## Cs2SiI6 (331) in Fm-3m, No. 225
r2SCAN results
surface energy: 0.1 J/m2

## Ta7N9 in Immm, (110) surface
r2SCAN results
surface energy: 1.4 J/m2